First-principles data

crystal  symmetry  system  functional  computed widest gap near the Fermi level [eV]  computed gap between filled and empty levels [eV]  lab value
Ta2O5 (tantalum(V) oxide)  Cmmm  Rh_Ta center, sublattice concentration 1/12  DFT (r2SCAN)  0.931  0.931  Ta2O5 (phase not stated): band gap 4.0 eV (n-type)
Ge8S3Se4Te  Pm  -  hybrid DFT (HSE06)  1.358  1.358  -